DFT results

Pb2SnZnTe4 (space group P4/mmm) was studied in optB88-vdW, where its density of states within about 0.2 eV of the Fermi level equals 0.253 states/eV per atom.

IrPd2 (space group #139) was studied in r2SCAN+SOC, where its density of states within about 0.2 eV of the Fermi level equals 1.618 states/eV per atom.

Ni3AuCu2Sn2 (space group #38) (+1% uniaxial strain along [001]) was studied in PBEsol, where its density of states within about 0.2 eV of the Fermi level equals 0.555 states/eV per atom, its energy relative to the unstrained cell equals 0.383 meV/atom and its uniaxial stress, positive in tension equals 1.092 GPa.

Within r2SCAN+D3(BJ), Hf6ZrTiO2 (space group #123) is found to have a density of states within about 0.2 eV of the Fermi level of 0.686 states/eV per atom.

Na2MoF6 (space group P-31m) (+1.5% biaxial strain in the (10-10) plane, other dimensions held) was studied in PBEsol, where its density of states within about 0.2 eV of the Fermi level equals 0.878 states/eV per atom, its spin polarisation near the Fermi level equals 100 % and its largest spin moment on one atom equals 1.689 μB.

Within v2-sregTM, Ni5Li2Sn (space group I4/mmm) is found to have a density of states within about 0.2 eV of the Fermi level of 0.560 states/eV per atom.

Within r2SCAN, TaW6Ti (space group #123) is found to have a density of states within about 0.2 eV of the Fermi level of 0.557 states/eV per atom, a shear modulus (Hill average) of 96.66 GPa, a Young's modulus (Hill average) of 259.6 GPa, an elastic constant C11 of 408.1 GPa, an elastic constant C12 of 224.1 GPa and an elastic constant C13 of 196.4 GPa.

Within LAK, hexagonal close-packed ruthenium metal (-0.75% uniaxial strain along [11-20]) is found to have a density of states within about 0.2 eV of the Fermi level of 0.828 states/eV per atom, a mean Fermi velocity of 6.411 10⁵ m/s, an energy relative to the unstrained cell of 1.137 meV/atom and a uniaxial stress, positive in tension of -3.569 GPa.

Within HSE06+D3(BJ), 1T-SiTe2 (space group P-3m1) (-2.4% uniaxial strain along [1-100]) (remark: doubtful: the k-mesh, or the interpolation on it, may be too coarse) is found to have a density of states within about 0.2 eV of the Fermi level of 0.313 states/eV per atom.

Within LDA, Ir2B3 (space group #194) is found to have a density of states within about 0.2 eV of the Fermi level of 0.231 states/eV per atom.

Within SCAN, TiMoCo6 (space group #187) (-1% biaxial strain in the (0001) plane) is found to have a density of states within about 0.2 eV of the Fermi level of 0.726 states/eV per atom.

Ni2CoAl3 (space group #156) was studied in r2SCAN, where its density of states within about 0.2 eV of the Fermi level equals 0.603 states/eV per atom, its spin polarisation near the Fermi level equals -33.88 %, its shear modulus (Hill average) equals 67.97 GPa, its Young's modulus (Hill average) equals 175.5 GPa, its elastic constant C11 equals 223.1 GPa and its elastic constant C12 equals 104.3 GPa.

FeRuPt4Ni4 (space group #99) (+1.5% biaxial strain in the (110) plane) was studied in PBEsol, where its density of states within about 0.2 eV of the Fermi level equals 1.383 states/eV per atom, its spin polarisation near the Fermi level equals -38.09 %, its largest spin moment on one atom equals 2.822 μB, its energy relative to the unstrained cell equals 5.747 meV/atom and its mean in-plane stress, positive in tension equals 4.692 GPa.

Within HSE06, Ba2RuFeSe6 (space group #225) is found to have a density of states within about 0.2 eV of the Fermi level of 0.262 states/eV per atom, a spin polarisation near the Fermi level of -65.89 % and a largest spin moment on one atom of 3.624 μB.

Au2InBi (space group #123) (-2.25% uniaxial strain along [100]) was studied in PBEsol, where its density of states within about 0.2 eV of the Fermi level equals 0.428 states/eV per atom, its energy relative to the unstrained cell equals 0.025 meV/atom and its uniaxial stress, positive in tension equals 0.197 GPa.

Within r2SCAN, CeAu2Ga2 (space group #139) is found to have a density of states within about 0.2 eV of the Fermi level of 1.775 states/eV per atom, a spin polarisation near the Fermi level of 68.97 % and a largest spin moment on one atom of 0.775 μB.